[transition-state theory on r2SCAN on r2SCAN+rVV10 geometries] vitreous SiO2, one He atom (remark: not checked against measurements; a learned potential made the glass; uncertain by an order of magnitude or more): log10 of the permeability in mol/(m s Pa) (dilute gas, 25 °C, median over 5 cells) = -17.3, log10 of the permeability in mol/(m s Pa) (dilute gas, 200 °C, median over 5 cells) = -15.8, log10 of the permeability in mol/(m s Pa) (dilute gas, 400 °C, median over 5 cells) = -14.9, log10 of the permeability in mol/(m s Pa) (dilute gas, 900 °C, median over 5 cells) = -14.1